ωB97X-D3(BJ) predicts that gaseous TeHPh (name: hydrido(phenyl)tellurium) has a Hirshfeld charge on the Te atom of 0.04 e, a Hirshfeld charge on the lone H on the central Te of 0.00 e and a Hirshfeld charge on the phenyl ligand of -0.04 e.